First-principles data

Formula	Symmetry	Case	Functional	Remark	Substitution energy [eV]
β-molybdenum disilicide	-	Nb$_{Mo}$ center, substitution level 1/9	GGA-PBE	-	-0.24
B1 aluminum nitride	-	Si$_{Al}$ center, substitution level 1/27	GGA-PBEsol	-	4.08
C4 Ge1 Si5	Cm, No. 8	P$_{Si}$ center (site 3 of 5), substitution level 1/15	GGA-PBE	doubtful: it includes the strain energy of another functional's geometry	1.48
hafnium germanate (HfGeO$_{4}$)	C2/c, No. 15	Sb$_{Hf}$ center, substitution level 1/4	GGA-PBE	doubtful	8.16